## amorphous SiBCN with 8 at.% H (Si28B24N54C8H10 model), reaction B-N + NH3 → B-NH2 + H-N of one molecule with one B-N bond, one representative 1.58 Å bond forming angles of 103°, 106° and 136° at N, with 3 N ligands on the attacked B and 3 B and 1 Si on the leaving N
rev-vdW-DF2 on r2SCAN+rVV10 geometries results
remark: barely checked against measurements; the glass is a bond-switching model; other bonds change too; this glass's gap and easiest reactions may be those of defects; probably about 0.2 eV too low, to judge by coupled cluster on molecules; includes the molecule's move from another atom, where it may react more easily
activation barrier (from the molecule's lowest state beside the bond): 2.28 eV

## amorphous Si3N4 slab terminated by F (4.3 per nm²) and NH (4.3 per nm²), reaction N-H* + RuO4 → N-RuO3(OH)*, A = 1.16 nm² per cell
rev-vdW-DF2//r2SCAN+rVV10 results
remark: r2SCAN+rVV10 missed its lab check on barriers; a lower path may exist; its edge-sharing tetrahedra may be unusually reactive; one patch of a glass that a learned potential made; the slab has a lower form
activation barrier (from the adsorbed state): 1.75 eV
transition-state energy (relative to the separated reactants): 1.29 eV

## clean TiN(100) surface, reaction RuCp2 → C10H9Ru* + H* (by C-H scission, on the surface's metal atoms; RuCp2 = bis(cyclopentadienyl)ruthenium) at a full inhibitor layer of bis(dimethylamino)dimethylsilane (bound by SiMe2(NMe2)2 → SiC4H12N* + C2H6N*; 1.1 per nm²), A = 1.78 nm² per cell
rev-vdW-DF2//r2SCAN+rVV10 results
remark: not checked against measurements; its electronic state is in doubt
activation barrier (from the adsorbed state): 1.95 eV

## Si(001)-(2×1), bare except at the reaction site, reaction I* + H* → HI(g) (recombinative desorption) at the two atoms of one dimer (Si-I and Ge-H), A = 2.36 nm² per surface cell
r2SCAN+rVV10 results
remark: this method missed its lab check on barriers; no saddle was found
activation barrier: 2.59 eV

## clean Ge(001)-2×1, strained by −1.5% in its plane, reaction SiH4(g) → SiH3* + H* (dissociative adsorption) at the two atoms of one dimer (bare Ge and bare Ge), 2.48 nm² cell
r2SCAN+rVV10 results
remark: this method missed its lab check on barriers
activation barrier (from the adsorbed state): 0.60 eV
transition-state energy (relative to the separated reactants): 0.23 eV
reverse barrier: 1.72 eV
overall barrier (largest rise from any state to a later one): 0.60 eV

## Si(110) with a monolayer of F (one on each outermost Si atom), etch step (*Si)SiF3 + *Si-F → *Si-*Si + SiF4(g) (SiF4 leaving, with a neighbour's F; once the site has reacted with 2 F2), simulation cell of 1.25 nm²
HSE06-D3(BJ)//r2SCAN+rVV10 with a ωB97M-V cluster correction results
remark: r2SCAN+rVV10 missed its lab check on barriers; a higher saddle may lie on the way; the saddle covers only a later part of the step
activation barrier: 1.12 eV

## a-TiO2 slab with 4.1 surface OH per nm², reaction Mo(CO)6 → Mo(CO)5* + CO, A = 1.46 nm² per cell
r2SCAN+rVV10 results
remark: this method missed its lab check on barriers; one patch of a glass that a learned potential made
activation barrier (from the adsorbed state): 1.27 eV
transition-state energy (relative to the separated reactants): 0.56 eV

## hydroxylated monoclinic HfO2(-111), with 2.3 terminal OH and 2.3 bridging OH per nm², reaction O-H* + Zr(NMe2)4 → O-Zr(NMe2)3* + HNMe2 (first ligand exchange), 1.31 nm² cell
ωB97M-V//r2SCAN+rVV10 results
remark: r2SCAN+rVV10 missed its lab check on barriers
activation barrier (from the adsorbed state): 0.11 eV
transition-state energy (relative to the separated reactants): -3.30 eV
reverse barrier (from the adsorbed products): 0.42 eV